compound  space group  case  theory  remark  E$_{form}$ [eV]
Ag$_2$In intermetallic  Pnma  neutral In-on-Ag antisite defect (site 1 of 2), supercell of 24 atoms, under silver-rich conditions  DFT-HSE06  doubtful: it includes the strain energy of another functional's geometry  0.7